DFT results

crystal & space group & theory & result \\
\hline
AgAsS₂ & Cc & DFT (r2SCAN) & shortest As–S bond length 2.21 Å; shortest Ag–S bond length 2.59 Å \\
C₈H₁₃BaCoNO₁₀ & P1̄ & r2SCAN+U+rVV10 & shortest O–H bond length 0.97 Å; shortest C–H bond length 1.09 Å; shortest C–O bond length 1.24 Å; shortest C–N bond length 1.47 Å; shortest Co–O bond length 2.02 Å; shortest Ba–O bond length 2.72 Å \\
Fr₂NaTlF₆ & Fm3̄m & DFT (r2SCAN) & shortest Tl–F bond length 2.19 Å; shortest Na–F bond length 2.36 Å; shortest Fr–F bond length 3.22 Å \\
SrSc₂Pt₂ & I4/mmm & DFT (r2SCAN) & shortest Sc–Pt bond length 2.72 Å; shortest Sr–Pt bond length 3.45 Å \\
KGa₂VO₆ & C2/c & DFT (r2SCAN) & shortest V–O bond length 1.70 Å; shortest Ga–O bond length 1.87 Å; shortest K–O bond length 2.67 Å \\
Ta2Se9 & C2/c & r2SCAN+rVV10 & shortest Se–Se distance 2.33 Å; shortest Ta–Se bond length 2.63 Å \\
NaOs2O2Br6 & Immm & r2SCAN+rVV10 & shortest Os–O bond length 1.84 Å; shortest Os–Br bond length 2.49 Å; shortest Na–Br bond length 3.11 Å \\
Sr₃Rh₄Zn₄ & I4̄3m & DFT (r2SCAN) & shortest Rh–Zn bond length 2.45 Å; shortest Sr–Zn bond length 3.18 Å \\
CsRbNpCl₆ & P3̄1c & r2SCAN+rVV10 & shortest Np–Cl bond length 2.61 Å; shortest Rb–Cl bond length 3.27 Å; shortest Cs–Cl bond length 3.52 Å \\
Ir₃Bi₂S₂ & C2/m & DFT (r2SCAN) & shortest Ir–S bond length 2.30 Å; shortest Ir–Bi bond length 2.77 Å \\
Na2CaGe6O14 & C2 & DFT (r2SCAN) & shortest Ge–O bond length 1.68 Å; shortest Ca–O bond length 2.41 Å; shortest Na–O bond length 2.42 Å \\
Sc₂Au₇Zn₁₂ & P3̄ & DFT (r2SCAN) & shortest Au–Zn bond length 2.59 Å; shortest Sc–Au bond length 2.92 Å \\